GeSiN<sub>2</sub>O [#4], (001) surface, 9.6 Å thick layer / PBEsol / specific surface energy: 1.58 J m⁻²
Mg<sub>3</sub>ZnO<sub>4</sub> [#166], (11-20) surface, 4.5 Å thick layer / PBEsol / CBM depth below vacuum: 3.65 eV
WMoS<sub>2</sub>Te<sub>2</sub> [#156], arsenic atom occupying a sulfur lattice site (As<sub>S</sub>) (next to 3 Mo), 1/8 substitution / rev-vdW-DF2 / computed energy of the lowest unoccupied state relative to the highest occupied state: 0.000 eV
WMoS<sub>3</sub>Se [#6] / HSEsol / computed direct band gap: 2.033 eV
Na<sub>4</sub>H<sub>3</sub>F [#123] / HSE06@PBE / computed band-gap energy: 5.01 eV
In<sub>5</sub>P<sub>2</sub>As<sub>2</sub>Sb [#119], (100) surface, 4.3 Å thick layer / PBEsol / specific surface energy: 0.46 J m⁻²
alpha-quartz GeO<sub>2</sub> [#152], (0001) surface, 7.6 Å thick layer / PBE0@PBE / ionization energy: 10.01 eV
In<sub>2</sub>S<sub>3</sub> [#8] / PBE / computed band-gap energy: 0.74 eV; vs experiment: In2S3 (β, I41/amd): band gap = 2.1 eV (indirect)